Computed values

Formula & Space group & System & measured & Theory & Result \\
\hline
CaGa(HPO4)(PO4)·2H2O & P21, no. 4 & - & - & r²SCAN+rVV10 & mass density 2.73 g/cc; E_hull (compound itself excluded from the hull) 29 meV/atom; cohesive energy of the solid 4.80 eV atom⁻¹ \\
CuSbTe & C2/m, no. 12 & - & - & r²SCAN+rVV10 & mass density 6.21 g/cc; E_hull (compound itself excluded from the hull) 100 meV/atom; cohesive energy of the solid 3.12 eV atom⁻¹; D(E_F) 0.09 per eV per atom \\
CsPt intermetallic & P63/mmc, no. 194 & - & - & DFT-r2SCAN & mass density 7.40 g/cc; E_hull (compound itself excluded from the hull) 130 meV/atom; cohesive energy of the solid 3.27 eV atom⁻¹; D(E_F) 0.48 per eV per atom \\
silver nickel oxide (Ag2NiO2) & C2/m, no. 12 & - & - & r²SCAN+rVV10 & mass density 8.65 g/cc; E_hull (compound itself excluded from the hull) 26 meV/atom; cohesive energy of the solid 4.04 eV atom⁻¹; D(E_F) 0.32 per eV per atom \\
rhenium boride (Re3B) & C2/m, no. 12 & no spin & Re3B (Cmcm): density 19.66 g/cm³ (X-ray density) & DFT-r2SCAN & mass density 19.18 g/cc; cohesive energy of the solid 7.31 eV atom⁻¹; D(E_F) 0.507 per eV per atom \\
barium molybdenum nitride (BaMoN2) & P4/nmm, no. 129 & no spin & - & DFT-r2SCAN & mass density 6.60 g/cc; cohesive energy of the solid 4.94 eV atom⁻¹; D(E_F) 0.958 per eV per atom \\
SrSc2O4 & Cmcm & - & SrSc2O4 (Pnma): density 4.59 g/cm³ & DFT-r2SCAN & mass density 4.56 g/cc; E_hull (compound itself excluded from the hull) 32 meV/atom; cohesive energy of the solid 6.63 eV atom⁻¹ \\
AuHf23N12 & Pmm2 & - & - & DFT-r2SCAN & mass density 13.36 g/cc; E_hull (compound itself excluded from the hull) 145 meV/atom; cohesive energy of the solid 7.01 eV atom⁻¹; D(E_F) 0.32 per eV per atom \\
NbRuB & Cmcm & - & - & DFT-r2SCAN & mass density 9.19 g/cc; E_hull (compound itself excluded from the hull) 174 meV/atom; cohesive energy of the solid 6.77 eV atom⁻¹; D(E_F) 0.54 per eV per atom \\
Cd4MnTeSe4 & I-4 & - & - & r²SCAN+rVV10 & mass density 5.48 g/cc; E_hull (compound itself excluded from the hull) 16 meV/atom; cohesive energy of the solid 2.92 eV atom⁻¹ \\
Sr2RhCu intermetallic & R3m, no. 160 & - & - & r²SCAN+rVV10 & mass density 4.64 g/cc; E_hull (compound itself excluded from the hull) -19 meV/atom; cohesive energy of the solid 3.64 eV atom⁻¹; D(E_F) 0.59 per eV per atom \\
TiTa4Nb4 intermetallic & I4/mmm, no. 139 & - & - & DFT-r2SCAN & mass density 11.77 g/cc; E_hull (compound itself excluded from the hull) 26 meV/atom; cohesive energy of the solid 6.89 eV atom⁻¹; D(E_F) 1.32 per eV per atom \\
Sr8Y3Cu8RhNb4O32 & P1, no. 1 & - & - & r²SCAN+U & mass density 5.92 g/cc; E_hull (compound itself excluded from the hull) 60 meV/atom \\
HfSn intermetallic & P213, no. 198 & - & - & DFT-r2SCAN & mass density 10.99 g/cc; E_hull (compound itself excluded from the hull) 98 meV/atom; cohesive energy of the solid 5.11 eV atom⁻¹; D(E_F) 0.86 per eV per atom \\
potassium sodium copper oxide (KNa2CuO2) & I4mm, no. 107 & - & - & DFT-r2SCAN & mass density 2.98 g/cc; E_hull (compound itself excluded from the hull) 7 meV/atom; cohesive energy of the solid 3.33 eV atom⁻¹ \\
LiMgAu intermetallic & P3m1, no. 156 & - & - & DFT-r2SCAN & mass density 7.53 g/cc; E_hull (compound itself excluded from the hull) -2 meV/atom; cohesive energy of the solid 2.74 eV atom⁻¹; D(E_F) 0.31 per eV per atom \\